Computed values

* magnesium pyrovanadate (Mg2V2O7) in C2/c, No. 15, (011) face, top layer 2 O, then O: r2SCAN surface energy γ 0.7 J m⁻²